When MgZrAu2Ga2 in P-6m2 is calculated with DFT (r2SCAN), the 400–700 nm absorption cross section per volume of a sphere in water in the small-particle limit is 14 μm²/μm³ and the 700–1350 nm absorption cross section per volume of a sphere in water in the small-particle limit is 6.1 μm²/μm³. We ran DFT (r2SCAN) on LaY2SnN in P4/mmm and found that its 400–700 nm absorption cross section per volume of a sphere in water in the small-particle limit is 16 μm²/μm³ and its 700–1350 nm absorption cross section per volume of a sphere in water in the small-particle limit is 9.1 μm²/μm³. We ran DFT (r2SCAN) on Mn2Co4Ga2C in I4/mmm and found that its 400–700 nm absorption cross section per volume of a sphere in water in the small-particle limit is 12 μm²/μm³ and its 700–1350 nm absorption cross section per volume of a sphere in water in the small-particle limit is 5.3 μm²/μm³. We ran DFT (r2SCAN) on Pd7AsP2 in I4/mmm and found that its 400–700 nm absorption cross section per volume of a sphere in water in the small-particle limit is 19 μm²/μm³ and its 700–1350 nm absorption cross section per volume of a sphere in water in the small-particle limit is 5.2 μm²/μm³. When Au2AgGe in P4/mmm is calculated with DFT (r2SCAN), the 400–700 nm absorption cross section per volume of a sphere in water in the small-particle limit is 15 μm²/μm³ and the 700–1350 nm absorption cross section per volume of a sphere in water in the small-particle limit is 3.6 μm²/μm³. We ran DFT (r2SCAN) on Hf3NbSn2C2 in P3m1 and found that its 400–700 nm absorption cross section per volume of a sphere in water in the small-particle limit is 14 μm²/μm³ and its 700–1350 nm absorption cross section per volume of a sphere in water in the small-particle limit is 6.4 μm²/μm³. We ran DFT (r2SCAN) on InGa5 in Immm and found that its 400–700 nm absorption cross section per volume of a sphere in water in the small-particle limit is 4.6 μm²/μm³ and its 700–1350 nm absorption cross section per volume of a sphere in water in the small-particle limit is 1.5 μm²/μm³. We ran DFT (r2SCAN) on La3Mg4Cu4 in Immm and found that its 400–700 nm absorption cross section per volume of a sphere in water in the small-particle limit is 23 μm²/μm³ and its 700–1350 nm absorption cross section per volume of a sphere in water in the small-particle limit is 4.6 μm²/μm³. We ran DFT (r2SCAN) on Ca2Cu2Si in C2/c and found that its 400–700 nm absorption cross section per volume of a sphere in water in the small-particle limit is 24 μm²/μm³ and its 700–1350 nm absorption cross section per volume of a sphere in water in the small-particle limit is 5.3 μm²/μm³. When CoRhAs in Pnma is calculated with DFT (r2SCAN), the 400–700 nm absorption cross section per volume of a sphere in water in the small-particle limit is 13 μm²/μm³ and the 700–1350 nm absorption cross section per volume of a sphere in water in the small-particle limit is 5.0 μm²/μm³. We ran DFT (r2SCAN) on LaZnSn in P6_3/mmc and found that its 400–700 nm absorption cross section per volume of a sphere in water in the small-particle limit is 14 μm²/μm³ and its 700–1350 nm absorption cross section per volume of a sphere in water in the small-particle limit is 3.9 μm²/μm³. When V4AlSn in Cmmm is calculated with DFT (r2SCAN), the 400–700 nm absorption cross section per volume of a sphere in water in the small-particle limit is 8.5 μm²/μm³ and the 700–1350 nm absorption cross section per volume of a sphere in water in the small-particle limit is 2.5 μm²/μm³. When Y6PdCu5 in Cmmm is calculated with DFT (r2SCAN), the 400–700 nm absorption cross section per volume of a sphere in water in the small-particle limit is 31 μm²/μm³ and the 700–1350 nm absorption cross section per volume of a sphere in water in the small-particle limit is 6.3 μm²/μm³. We ran DFT (r2SCAN) on ScFe2Ga2C in P4/mmm and found that its 400–700 nm absorption cross section per volume of a sphere in water in the small-particle limit is 15 μm²/μm³ and its 700–1350 nm absorption cross section per volume of a sphere in water in the small-particle limit is 6.2 μm²/μm³. When Ag12Al3Sn in P4/mmm is calculated with DFT (r2SCAN), the 400–700 nm absorption cross section per volume of a sphere in water in the small-particle limit is 23 μm²/μm³ and the 700–1350 nm absorption cross section per volume of a sphere in water in the small-particle limit is 2.0 μm²/μm³. We ran DFT (r2SCAN) on Cu5Au2Zn5 in C2/m and found that its 400–700 nm absorption cross section per volume of a sphere in water in the small-particle limit is 23 μm²/μm³ and its 700–1350 nm absorption cross section per volume of a sphere in water in the small-particle limit is 1.1 μm²/μm³.